Simulation summary

At the PW91 level, a 2D sheet of Bi2 Ni1 S2 Te2 (remark: doubtful) shows an electron affinity (EA) of 4.54 eV. According to GGA-PBEsol, a 2D sheet of indium(II) selenide (InSe) has an electron affinity (EA) of 4.37 eV. At the RPBE level, a 2D sheet of Hf4 S5 Se3 (+2.4% biaxial strain in its plane) shows an electron affinity (EA) of 4.92 eV. According to GGA-PBE, a 2D sheet of Mo1 S4 W1 (-0.75% uniaxial strain along a shortest lattice vector) has an electron affinity (EA) of 4.05 eV. At the HSE level, a 2D sheet of Bi2 Sb2 Se1 Te5 (remark: doubtful) shows an electron affinity (EA) of 4.16 eV. At the HSE06@PBE level, a 2D sheet of Bi2 Se1 Te2 shows an electron affinity (EA) of 4.22 eV. At the PBEsol+U level, a 2D sheet of Cl2 Cr1 Ga1 S2 (on the lattice of CrGaS2Br2) (remark: doubtful) shows an electron affinity (EA) of 6.07 eV. According to r²SCAN, a 2D sheet of S4 Sn1 Ti1 has an electron affinity (EA) of 6.35 eV.